Crystal  System  Functional  Remark  ¹⁷O C_Q [MHz]
low-density non-crystalline InGaZnO$_4$ (mass density 5.53 g/cm³)  O atom (bonded to 3 In at 2.03 to 2.18 Å), undefected host, quenched structure no. 5  r2SCAN with semicore states  such values missed their lab check; a learned potential made the glass  4.05